{"compound": "HfZr2N", "space_group": "Cmc21", "system": "(010) surface, ending in Zr over Hf", "method": "DFT (r2SCAN)", "average surface stress (f_xx + f_yy)/2 (positive in tension) [N/m]": 1.8}
{"compound": "WYN2", "space_group": "Pnma", "system": "(100) face, outermost layer N, subsurface N", "method": "DFT (r2SCAN)", "average surface stress (f_xx + f_yy)/2 (positive in tension) [N/m]": -2.7}
{"compound": "RhMg3La", "space_group": "P21/m", "system": "(001) face, outermost layer Mg, subsurface 2 Mg", "method": "DFT (r2SCAN)", "average surface stress (f_xx + f_yy)/2 (positive in tension) [N/m]": -0.4}
{"compound": "L21 AlZrPd2", "system": "(110) face, outermost layer AlZrPd2, subsurface AlZrPd2", "method": "DFT (r2SCAN)", "average surface stress (f_xx + f_yy)/2 (positive in tension) [N/m]": 3.5}